Simulation summary

## gaseous GaMe(nPr), name: methyl(propyl)gallium
ωB97X-D3(BJ) results
zero-point energy: 3.503 eV

## a-SiC:H with 42 at.% H (modeled as Si$_{40}$C$_{44}$H$_{60}$), one Xe atom, single-cell bottleneck, center-to-nearest-atom distance 1.45 Å in the pristine glass, closest approach 2.53 Å between Xe and H
r²SCAN+rVV10 results
remark: the glass is a bond-switching model
length of the hop over the barrier: 7.4 Å
largest net move of an atom of the glass in the hop over the barrier: 1.9 Å
barrier of that single hop from its shallower side (at coarser settings): 1.75 eV
barrier of that single hop from its deeper side (at coarser settings): 2.07 eV

## a-InGaO (In:Ga = 1:2), O atom (bonded to 2 In and 1 Ga; to 2 In and 2 Ga without the defect; 3.83 Å from the defect) at an O vacancy holding one H (charge +1; as H on metal; the missing O was bonded to 2 In and 1 Ga; nearest metals Ga at 1.9 Å, In at 2.2 Å, In at 2.4 Å, Ga at 3.0 Å and Ga at 3.4 Å)
r2SCAN results
remark: such values missed their lab check; a learned potential made the glass
quadrupole coupling C_Q of ¹⁷O: 4.04 MHz
field-gradient asymmetry η: 0.60

## α-cristobalite SiO$_2$(101) at a surface fluorine density of 4.9 nm⁻², ligand transfer F* + Hhfac → hfac* + HF, which hands hfac to a top Si atom (originally bonded to 3 O and 1 F), surface unit cell of 1.63 nm²
transition-state theory on ωB97M-V//r²SCAN+rVV10 results
remark: r2SCAN+rVV10 missed its lab check on barriers; the products lie above the transition state
log10 of the rate of crossing the barrier in s⁻¹ (from the gas at 1 Torr, per free site, 150 °C): -10.3
log10 of the rate of crossing the barrier in s⁻¹ (from the gas at 1 Torr, per free site, 250 °C): -8.6
log10 of the rate of crossing the barrier in s⁻¹ (from the gas at 1 Torr, per free site, 350 °C): -7.4
log10 of the rate constant of crossing the barrier in s⁻¹ (from the adsorbed state, 150 °C): -3.1
log10 of the rate constant of crossing the barrier in s⁻¹ (from the adsorbed state, 250 °C): -0.3
log10 of the rate constant of crossing the barrier in s⁻¹ (from the adsorbed state, 350 °C): 1.5

## GaAs (F$\bar{4}$3m, no. 216), primary knock-on arsenic atom, 4 Ga nearest neighbours, 144-atom supercell at 0 K, initial velocity ~3° from [$\bar{1}$$\bar{1}$$\bar{1}$] and 3° from the vector to one of those neighbours, aimed to miss the Ga atom 2.5 Å ahead by 0.1 Å
r²SCAN molecular dynamics results
remark: not checked against measurements; from the kinematics of one head-on collision with a free atom
minimum H ion energy to give the threshold recoil (for any lasting damage): 198 eV
minimum He ion energy to give the threshold recoil (for any lasting damage): 54.0 eV
minimum B ion energy to give the threshold recoil (for any lasting damage): 23.6 eV
minimum F ion energy to give the threshold recoil (for any lasting damage): 16.1 eV
minimum Ar ion energy to give the threshold recoil (for any lasting damage): 11.5 eV
minimum As ion energy to give the threshold recoil (for any lasting damage): 10.4 eV

## interstitial O in amorphous InGaZnO4 (cooled at 3 K/ps), at a site where it rests at charge 0 as a peroxide ion, with O bonded to Ga at 1.92 Å, In at 2.22 Å, and O bonded to Ga at 1.94 Å, In at 2.14 Å
HSE06 results
remark: a learned potential made the glass; not checked against measurements, and a related check on crystals missed; a single hole may be bound too weakly; one site in one model
transition level below conduction band (0/-1): 0.27 eV
transition level below conduction band (-1/-2): 0.98 eV
transition level above valence band (0/-1): 2.30 eV
transition level above valence band (-1/-2): 1.59 eV

## cleavage of free NbO(NH$_2$)$_3$⁺ into Nb(NH$_2$)$_3$ and O with the charge retained on the O fragment
ωB97M-V//ωB97X-D3(BJ) results
remark: not checked against measurements
dissociation energy at 0 K: 12.82 eV

## gas-phase ion-pair formation e⁻ + AlMe2(SiH3) → AlMe(SiH3)⁺ + CH3⁻ + e⁻
B2GP-PLYP-D3(BJ)//ωB97X-D3(BJ) results
remark: not checked against measurements
thermochemical threshold energy at 0 K: 9.54 eV

## the second transition state in the aqueous cleavage of the Zn-O bond of Zn(OH)(H2O)2-OZn(OH)(H2O)2 (a cluster model of an oxide of In, Ga, Zn or Sn, such as IGZO or ITO) by H2O2 (keeping its O-O bond), 3 further explicit waters, etchant at 1 mol/L, a path on which the metal first binds the new group; at this point: Zn-O breaks
B3LYP-D4/C-PCM results
Zn-O distance (bond to the leaving group): 2.664 Å
magnitude of the imaginary frequency: 88 cm-1

## WSi$_2$ (I4/mmm, no. 139), free-standing (110) slab, 0.91 nm thick,, 4-monolayer film, J ∥ [1$\bar{1}$0], 300 K
r2SCAN results
remark: not checked against measurements
ballistic conductance per width: 6.70 G₀/nm
ballistic conductance per cross-sectional area: 0.571 ×10¹⁵ S/m²
ratio to the bulk's ballistic conductance per area: 4.36
ratio to the bulk's conductivity (at the same constant relaxation time): 2.68

## Ca/Hf co-substituted wurtzite GaN with cation-site fractions of 8.33% Ca and 8.33% Hf, 0 GPa, Ga$_{40}$Ca$_4$Hf$_4$N$_{48}$ quasirandom supercell, single configuration, one polar domain
HSE06 results
remark: the same calculation in r2SCAN+rVV10 missed its lab check
piezoelectric constant d33: 5.3 pm/V
piezoelectric constant d31: -2.3 pm/V
piezoelectric constant d15: -3.6 pm/V
piezoelectric constant d33,f of a clamped film (along c): 3.65 pm/V

## Ge (Fd$\bar{3}$m, no. 227), (111) cleavage with H occupying interstitial sites on the fracture plane, hydrogen sheet of 7.16 atoms per nm², i.e. 1 per primitive 1×1 cell, uncharged cell, split between atomic planes separated by 2.46 Å, surface then relaxed with the hydrogen on it
r2SCAN results
Bader charge of H: -0.31 e
shortest H-Ge distance: 1.543 Å
height of H above the outermost host atom: 1.54 Å
magnetic moment of H: 0.00 μB

## corundum (Al$_2$O$_3$), C-H pair ($\mathrm{C_{Al}}$–$\mathrm{H_{i}}$), charge +1, spin 1/2, about C1 symmetry, nucleus: O with 1 C at 1.40 Å and 1 Al at 1.99 Å, 1.4 Å from the atom with the most spin
HSE06 results
remark: this charge is never the stable one
isotropic ¹⁷O hyperfine coupling a: -18.0 MHz
axial ¹⁷O hyperfine coupling b (A∥ = a + 2b): -12.8 MHz
quadrupole coupling eQVzz/h of ¹⁷O: -8.60 MHz
field-gradient asymmetry η: 0.15
net spin on the atom (in its Voronoi cell): 0.060 electrons
net s spin on the atom (in its PAW sphere): 0.002 electrons

## Be–Cr pair (neutral atoms, isolated), pair energy minus the sum of the isolated-atom energies, lowest state found
scalar-relativistic r²SCAN results
remark: not checked against measurements
interaction energy (2.2 Å apart): -0.810 eV

## inward migration of nitrogen at the Al/Sc-terminated (111) surface of Al$_3$Sc, 4 N adatoms per cell (4.6 per nm²), the least tightly bound one going from its lowest-energy absorbed state up to 2.15 Å deep to the lowest-energy one 2.15–4.3 Å deep, the rest staying on the surface
BEEF-vdW + harmonic transition-state theory on rescaled rev-vdW-DF2 geometries and vibrations results
remark: not checked against measurements
log10 of the rate constant in s⁻¹ (200 °C): -2.7
log10 of the rate constant in s⁻¹ (300 °C): 0.0
log10 of the rate constant in s⁻¹ (400 °C): 2.0

## amorphous Si3N4 with 4.3 NH2 and 4.3 NH per nm², reaction N-H* + MoCl5 → N-MoCl4* + HCl at a full inhibitor layer of methanesulfonic acid (bound by MeSO3H + NH2* → CH3SO3* + NH3; 3.4 per nm²), 1.16 nm² cell, gas at 10 Pa
transition-state theory on r²SCAN+rVV10 results
remark: not checked against measurements; an unconfirmed saddle; its edge-sharing tetrahedra may be unusually reactive; one patch of a glass that a learned potential made; the slab has a lower form; with estimated vibrations
Arrhenius activation energy of the reaction from the adsorbed state (400 °C): 2.12 eV
log10 of the prefactor of the reaction from the adsorbed state in s⁻¹ (400 °C): 13.2
log10 of the rate constant of the reaction from the adsorbed state in s⁻¹ (400 °C): -2.7
log10 of the reverse rate constant in s⁻¹ (400 °C): -0.5
log10 of the reaction probability per collision (400 °C): -16.0

## silicon in place of an titanium atom in amorphous Ti$_{47}$N$_{33}$O$_{20}$, averaged over sites
RPBE on r²SCAN geometries results
remark: not checked against measurements; a learned potential made the glass; sites were chosen for an easy hop of the host's atom
barrier to hop into a neighbouring Ti vacancy: 0.74 eV

## SiO$_2$/Si$_{0.75}$Ge$_{0.25}$(110) interface with the Si$_{0.75}$Ge$_{0.25}$ strained to Si, Si dangling bond (backed by three Si, a centre of the Pb family) with added F near the interface, z = 0.8 Å into Si$_{0.75}$Ge$_{0.25}$, with z = 0 at interface 2
r2SCAN results
remark: one site in one model; the site was built around H, so may be tight; a lower structure may be missing; not checked against measurements
binding energy (positive if bound) relative to interstitial F 9.5 Å into the Si0.75Ge0.25 (Fermi level at the VBM of Si0.75Ge0.25): 2.60 eV
binding energy (positive if bound) relative to interstitial F 9.5 Å into the Si0.75Ge0.25 (Fermi level at mid-gap of Si0.75Ge0.25): 2.87 eV
binding energy (positive if bound) relative to interstitial F 9.5 Å into the Si0.75Ge0.25 (Fermi level at the CBM of Si0.75Ge0.25): 2.67 eV

## rock salt Al0.75Sc0.25N with Ca on 4.17% of the cation sites and Zr on 4.17% of the cation sites, stress-free, one quasi-random Al32Sc12Zr2Ca2N48 cell
HSE06 on r²SCAN+rVV10 geometries results
remark: this method missed its lab check
calculated band gap (counting any defect levels): 2.39 eV

## amorphous InGaZnO$_4$ with an amorphous SiO$_2$ overlayer, Si atom (bonded to 4 O at 1.60 to 1.67 Å; 4.3 Å from the defect's centre; 1.1 Å into the amorphous SiO2 from the interface) at an O vacancy with added N (charge +3; spin moment 2 μB; 0.2 Å into the amorphous InGaZnO4 from the interface) in a stack
PBEsol ΔSCF on HSE06 geometries results
remark: atoms' shifts narrowly missed their lab check; one small model of the interface; includes a wider rearrangement of the stack; atoms move off their sites; the frozen core made Si's shifts 12% too large in test molecules
initial-state part of the Si 2p shift (relative to the same atom without the defect): 1.25 eV
final-state (screening) part of the Si 2p shift (relative to the same atom without the defect): 0.09 eV

## YAG (Y3Al5O12) (Ia-3d), N on O's site
HSE06 results
remark: not checked against measurements
emission width at 300 K (electron capture at charge 0): 0.73 eV

## Si–O bond cleavage in Si(OSiH$_3$)$_2$(OCH$_3$)-OSiH$_3$ (a cluster model of SiO$_2$) by HF together with H$_3$O⁺ in aqueous solution, 3 additional explicit water molecules, 1 M preassociated etchant, associative pathway
ωB97M-V/SMD//B3LYP-D4 results
remark: this method missed its lab check
gas-phase electronic part of the Gibbs energy barrier at 25 °C: -72.0 kJ/mol
continuum solvation part of the Gibbs energy barrier at 25 °C: 63.4 kJ/mol
zero-point part of the Gibbs energy barrier at 25 °C: 8.6 kJ/mol
thermal enthalpy part of the Gibbs energy barrier at 25 °C: -1.7 kJ/mol
entropic (-TΔS) part of the Gibbs energy barrier at 25 °C: 63.5 kJ/mol

## gas-phase reaction Zn(C2H5)I → Zn(C2H5) + I
CCSD(T)//PBE0-D3(BJ) results
remark: not checked against measurements
reaction enthalpy at 298 K: 339.9 kJ/mol

## reaction Mo(N(CH3)2)4* → Mo(N(CH3)2)3* + N(CH3)2* on Mo(110) precovered with 11.4 O per nm², 1.75 nm² surface supercell
RPBE//rev-vdW-DF2 results
remark: includes a transfer of charge that depends on the cell, and is probably overstated; an adsorbed state may be short-lived; it may split as it lands; the layer has a lower arrangement that the search missed; the saddle has no imaginary mode on a rigid slab; the layer rearranges into a higher form than its reference, and a lower one may exist; getting through the layer probably has a higher barrier
activation barrier from the adsorbed reactant: 2.55 eV

## a free-standing (110) film of 8 cation layers cut from polar orthorhombic (Pca21) Hf0.5Zr0.5O2, polar axis c, Hf and Zr in alternate planes, 1×2 cell, bare
r²SCAN+rVV10 results
remark: not checked against measurements
mean bond length in cation layer 1 (counted from the surface, mean of both faces): 2.068 Å
mean bond length in cation layer 2 (counted from the surface, mean of both faces): 2.132 Å
mean bond length in cation layer 3 (counted from the surface, mean of both faces): 2.135 Å
mean bond length in cation layer 4 (counted from the surface, mean of both faces): 2.140 Å

## MoOBr$_4$ (P$\bar{1}$, no. 2)
rev-vdW-DF2 results
remark: has imaginary modes
volume: 27.2 Å³/atom

## bimolecular gas-phase exchange Pt(CH$_3$)$_2$(CO)$_2$ + BH$_3$ → PtH(CH$_3$)(CO)$_2$ + BH$_2$CH$_3$
ωB97X-D3(BJ) results
Pt-C distance (reacting bond in the first reactant): 2.09 Å
Pt-C Mayer bond order (reacting bond in the first reactant): 0.88
Hirshfeld charge on the Pt in the first reactant: 0.27 e
B-H distance (reacting bond in the second reactant): 1.20 Å
B-H Mayer bond order (reacting bond in the second reactant): 0.98
Hirshfeld charge on the B in the second reactant: 0.18 e

## aqueous half-reaction [Ir(OH)2(H2O)4]²⁺ + H⁺ + e⁻ ⇌ [Ir(OH)(H2O)5]²⁺
PBE0-D3(BJ)/SMD//B3LYP-D4 with 12 explicit outer waters results
remark: the method's mean absolute error on like measurements is 0.19 V
standard reduction potential vs SHE: 1.04 V

## gaseous WCl5 in the saturated vapor over solid W2Cl10, 1-formula-unit primitive cell of a hypothetical P$\bar{1}$ molecular crystal, packed as in the analogous Mo compound
r²SCAN-D4//rev-vdW-DF2 results
remark: the same calculation in rev-vdW-DF2 missed its lab check on differences between like compounds; melting and decomposition are ignored; the crystal's vibrations may need more k-points; the crystal's electronic state is unsure
mole fraction (at the temperature where the vapor pressure is 1 Torr): 1

## AlAs, Li interstitial migration, path: the lowest for long-range travel, charge +1
PBEsol results
remark: not checked against measurements
lowest principal value of the saddle's elastic dipole less the ground state's orientation average (positive if it expands the crystal): -0.6 eV
middle principal value of the saddle's elastic dipole less the ground state's orientation average (positive if it expands the crystal): 1.8 eV
highest principal value of the saddle's elastic dipole less the ground state's orientation average (positive if it expands the crystal): 1.8 eV

## gas-phase dissociative ionization e⁻ + WCp(CO) → WCp⁺ + CO + 2 e⁻
B2GP-PLYP-D3(BJ)//ωB97X-D3(BJ) results
remark: not checked against measurements; a ground state's spin is unsure
thermochemical threshold energy at 0 K: 8.58 eV

## bare, unpassivated (100) MgO, O atom (bonded to H and C, and to Mg of the surface; donating an H bond to O) of intact adsorbed EtOH, coverage 0.71 × 10¹⁴ cm⁻²
HSE06 ΔSCF on r²SCAN+rVV10 geometries results
remark: not checked against measurements
core-level O 1s binding-energy shift (relative to O bonded to H and C in gaseous EtOH): -1.47 eV